DFT (LDA) run on Ta4NbC5 [R-3m], Hf substituting for Ta (site 2 of 2), 8.33% Hf finished: cell length a = 3.129 Å, c = 38.34 Å, average nearest-neighbor distance at the 6-coordinate dopant site = 2.239 Å, per-atom volume change ΔV/V_0 = 0.632 %